First-principles data

HgV2Cl4 (space group C2/m, no. 12) | r²SCAN+U+rVV10 | hole mass (along b) 0.27 m_e
Sr2GeSe2S2 (space group Ama2) | r²SCAN+rVV10 | electrons per atom (filled shells, Ge 4s) 1.2 | band centre from the valence band top (filled shells, Ge 4s) -9.28 eV | electrons per atom (filled shells, Ge 4p) 2.3 | electrons per atom (filled shells, Se 4p) 4.9 | band centre from the valence band top (filled shells, Se 4p) -1.33 eV | electrons per atom (filled shells, S 3p) 5.0
Ba2AuInO4 (space group P4/mmm) | r²SCAN | bulk over shear modulus 4.36 | longitudinal sound speed 4.11 km/s | transverse sound speed 1.72 km/s | mean sound speed 1.95 km/s | Debye temperature 219 K | minimum lattice thermal conductivity 0.60 W/(m K)
C2H5F6N2Sb (space group P21/c) | r²SCAN+rVV10 | energy above hull 142 meV/atom | cohesive energy 4.08 eV/atom | density 2.87 g/cm³ | formation energy with spin-orbit coupling -1.272 eV/atom